DFT results

rSCAN predicts that L12 MnNi₃ ((001) in-plane biaxial strain of -0.8%) has a computed band gap of 0.00 eV. Experiment gives unstrained MnNi3 (ordered fcc, Pm-3m) a band gap of 0 eV (metallic, no gap). PBEsol gives Hf2GaAs3 (space group P-4m2) an average volume per atom of 18.0 A^3/atom. HSE06 predicts that Mg₂PbSiP₄ (space group #82) has a computed band gap of 1.63 eV. HSE06 predicts that MgCdZn2Se2S2 (space group C2) (-2.25% biaxial strain in the (001) plane, other dimensions held) (remark: without LO-TO splitting) has a maximum zone-center phonon frequency (no LO-TO splitting) of 381 1/cm. HISS predicts that Ti₃Se₂S₄ (space group #12) (under 1 GPa) (remark: doubtful) has a computed band gap of 0.67 eV. r2SCAN+D4 predicts that cesium dichloroiodate (space group #166) has a computed band gap of 2.52 eV. LDA predicts that NiCuTe (space group #216) (remark: without LO-TO splitting) has a maximum zone-center phonon frequency (no LO-TO splitting) of 227 1/cm. PBEsol predicts that BaSn₂Ge₂ (space group #139) (remark: without LO-TO splitting) has a maximum zone-center phonon frequency (no LO-TO splitting) of 143 1/cm. LAK predicts that zinc-blende beryllium selenide (space group #216) ((111) in-plane biaxial strain of +1.2%) has an E(ε) − E(0) of 2.951 meV/atom and an average in-plane stress (tensile positive) of 2.213 GPa. HSE06 gives TiCu₂Al (space group #225) ((110) in-plane biaxial strain of +2%) a DOS near EF (about ±0.2 eV) of 0.345 states/eV per atom, an average vF of 6.274 10⁵ m/s, an E(ε) − E(0) of 8.892 meV/atom and an average in-plane stress (tensile positive) of 5.005 GPa. PET-OMat-S (machine-learned potential) gives CsTlIn₂Br₄ (space group #10) a lowest zone-centre optic mode frequency (negative when imaginary) of -34.53 1/cm. r2SCAN+rVV10 gives AgCuCdGeSeS₃ (space group #1) an average volume per atom of 21.7 A^3/atom. r2SCAN+D3(BJ)-ATM predicts that LaHf₂Zn (space group #123) has an average volume per atom of 22.3 A^3/atom. MACE-MPA-0 (machine-learned potential) gives ZrCu₆Al (space group #123) (remark: without LO-TO splitting) a maximum zone-center phonon frequency (no LO-TO splitting) of 264 1/cm. LDA predicts that VTe2 (space group P63mc) has a magnetization M of 0.00 μ_B/atom. PET-OMat-S (machine-learned potential) predicts that TiCrRu₅Ir (space group #38) (under 12 GPa) (remark: without LO-TO splitting) has a maximum zone-center phonon frequency (no LO-TO splitting) of 255 1/cm.